{"compound": "amorphous InGaZnO4 quenched at 3 K/ps", "system": "In atom (with a share of the trapped electrons; neighbours O at 2.07, 2.14, 2.20, 2.28 and 2.43 Å; nearest metal In at 2.85 Å; 1.89 Å from the defect) at an O vacancy holding one H (charge -1; as H on metal; the missing O was bonded to 3 In; nearest metals In at 1.9 Å, In at 1.9 Å, In at 2.0 Å, Zn at 2.9 Å and Ga at 3.5 Å)", "method": "LAK ΔSCF on r²SCAN geometries", "remark": "not checked against measurements; a learned potential made the glass; metals trap two of the electrons, and in HSE06 such forms are almost never as stable as charge +1; includes a lasting rearrangement of the glass; without the cell's charged background, about 0.2 eV higher per unit of positive charge", "core-level In 3d binding-energy shift (relative to its element's mean in the defect-free film) [eV]": -0.52}